Calculated properties

Q: What does DFT (r2SCAN) give for Ba2MgO3 (space group P-3m1)?
A: The magnetic moment is 0.00 μ_B/atom.

Q: What does DFT (r2SCAN) give for the Au/Ga2AsSb(001) interface?
A: The interfacial energy is 0.310 J m-2.